{"compound": "(211)-oriented Mg₂Pt surface", "space_group": "I4/mcm", "method": "r2SCAN", "electron work function [eV]": 3.90}
{"compound": "Ga₂Sc₇Te₂", "space_group": "Imm2", "method": "r2SCAN", "bulk modulus [GPa]": 72}
{"compound": "AlCuHg₂Te₄", "space_group": "Pmn2₁", "method": "r2SCAN", "density ρ [g/cc]": 6.69, "formation energy with respect to competing phases [meV atom⁻¹]": 9, "cohesive energy (E_coh) [eV/atom]": 2.49}
{"compound": "Cu₄Ga₂Sr", "space_group": "I4/mcm", "method": "r2SCAN", "formation enthalpy [eV/atom]": -0.23}
{"compound": "(100)-oriented alpha-Co₂Si surface", "method": "r2SCAN", "electron work function [eV]": 4.43}
{"compound": "BaO₈P₂Sr₂", "space_group": "R-3m", "method": "r2SCAN", "density ρ [g/cc]": 4.81, "formation energy with respect to competing phases [meV atom⁻¹]": 13, "cohesive energy (E_coh) [eV/atom]": 5.85}
{"compound": "Ca₂Rh₃Si", "space_group": "R-3m", "method": "r2SCAN", "root-mean-square Fermi speed ⟨v_F²⟩^(1/2) [10⁵ m/s]": 5.42, "ħω_p,a [eV]": 3.82, "b-axis plasma frequency [eV]": 3.82, "c-axis plasma frequency [eV]": 5.22}
{"compound": "ordered ZnTe₀.₂S₀.₈", "space_group": "I-4m2", "method": "r2SCAN+rVV10", "density ρ [g/cc]": 4.62, "formation energy with respect to competing phases [meV atom⁻¹]": 40, "cohesive energy (E_coh) [eV/atom]": 3.17}
{"compound": "Au₃CaGa₃", "space_group": "P2₁/m", "method": "r2SCAN", "formation enthalpy [eV/atom]": -0.46}
{"compound": "ordered MgSnAs₁.₅P₀.₅", "space_group": "C2", "method": "evGW0", "calculated bandgap [eV]": 1.75}
{"compound": "ordered InAs₀.₇₅P₀.₂₅", "space_group": "Pmm2", "system": "point defect Sr_{In}", "method": "the study of a defect (r2SCAN+rVV10, against HSE06's band edges, with one trapped carrier's self-interaction removed)", "ΔHf of the defect at EF = E_VBM + Eg/2 in its most favorable growth limit [eV]": 2.24, "E_form (lowest-energy defect site, midgap EF, growth conditions favouring the defect) [eV]": 2.24}
{"compound": "Rh₂Si₂Th", "space_group": "I4/mmm", "method": "r2SCAN", "density ρ [g/cc]": 9.61, "formation energy with respect to competing phases [meV atom⁻¹]": -62, "cohesive energy (E_coh) [eV/atom]": 6.36, "DOS(EF) [per eV per atom]": 0.55}
{"compound": "AuBaGa", "space_group": "P6₃/mmc", "system": "neutral point defect V_{Ga}, Ga-rich chemical potentials", "method": "r2SCAN", "E_form [eV]": 0.72}
{"compound": "BaO₅PdY₂", "space_group": "P4/mbm", "method": "r2SCAN", "formation enthalpy [eV/atom]": -2.96}
{"compound": "Cs₂F₄Mg", "space_group": "I4/mmm", "method": "r2SCAN", "shear modulus [GPa]": 19, "Young's modulus [GPa]": 48}
{"compound": "(100)-oriented Cu₁₁Y₃ surface", "space_group": "Immm", "method": "r2SCAN", "r2SCAN E_ads(CH₄, molecular) [eV]": -0.24}